Task: estimate the optB88-vdW//rev-vdW-DF2 result for an adlayer of vtms on Al/Cu-terminated η2-CuAl(001) (axes b < c < a) (1.23 nm² cell, vtms: vinyltrimethylsilane, SiC5H12) (remark: not checked against measurements).
Answer: ΔE<sub>ads</sub> per adsorbate (mean, 0.8 nm^-2, negative = exothermic) -1.82 eV, ΔE<sub>ads</sub> per adsorbate (mean, 1.6 nm^-2, negative = exothermic) -1.86 eV, ΔE<sub>ads</sub> per adsorbate (mean, 2.4 nm^-2, negative = exothermic) -1.80 eV and ΔE<sub>ads</sub> per adsorbate (mean, 3.2 nm^-2, negative = exothermic) -1.43 eV

Q: What does RPBE//rev-vdW-DF2 give for adsorbed CO on Al/Cu-terminated θ-CuAl<sub>2</sub>(101) (supercell area of 1.41 nm²) (remark: not checked against measurements; the surface itself rearranges)?
A: The ΔE<sub>ads</sub> per adsorbate (mean, 8.5 nm^-2, negative = exothermic) is -0.22 eV, the ΔE<sub>ads</sub> per adsorbate (mean, 10.7 nm^-2, negative = exothermic) is -0.18 eV and the ΔE<sub>ads</sub> per adsorbate (mean, 12.8 nm^-2, negative = exothermic) is -0.10 eV.

Q: What does optB88-vdW//rev-vdW-DF2 give for surface-bound AlCl on the mixed Al/Ru-terminated (110) plane of RuAl (supercell area of 1.01 nm²) (remark: not checked against measurements; lies above a mixture of thinner and denser layers in rev-vdW-DF2)?
A: The ΔE<sub>ads</sub> per adsorbate (mean, 2.0 nm^-2, negative = exothermic) is -3.11 eV, the ΔE<sub>ads</sub> per adsorbate (mean, 3.9 nm^-2, negative = exothermic) is -3.20 eV and the ΔE<sub>ads</sub> per adsorbate (mean, 5.9 nm^-2, negative = exothermic) is -3.29 eV.